Calculated properties

compound & space group & theory & remark & energy of formation [eV per atom] \\
\hline
Ba$_8$AuIn$_2$ & No. 12 & DFT (PBEsol) & - & -0.32 \\
VPd$_3$Cu$_2$ & No. 123 & r2SCAN+SOC & - & -0.16 \\
HfTa$_4$Si$_3$ & No. 140 & DFT (PBEsol) & - & -0.59 \\
Y$_2$Pt$_4$InGa & No. 164 & HSE06 hybrid DFT & - & -1.17 \\
W$_2$VMoS$_2$Te$_5$Se & No. 1 & HSE06+D3(BJ) & doubtful: it includes the strain energy of another functional's geometry & -0.41 \\
Sc$_2$In$_3$N$_5$ & No. 160 & r2SCAN meta-GGA & - & -0.79 \\
Mo$_6$Ag & No. 69 & PET-OMAD-S (machine-learned potential) & - & 0.13 \\
Sc$_8$Mg$_3$ZnGa$_4$ & No. 221 & r2SCAN-L & doubtful: it includes the strain energy of another functional's geometry & -0.40 \\
UOs$_2$ & No. 194 & r2SCAN meta-GGA & - & -0.10 \\
Zr$_3$Rh$_2$NiGa$_3$ & No. 189 & BEEF-vdW & doubtful: it includes the strain energy of another functional's geometry & -0.75 \\
IrRh3 & Pm-3m & PET-MAD-S 1.6 (machine-learned potential) & - & 0.00 \\
vacancy-ordered double perovskite Cs$_2$TeBr$_6$ & No. 225 & OFR2 & doubtful: it includes the strain energy of another functional's geometry & -1.32 \\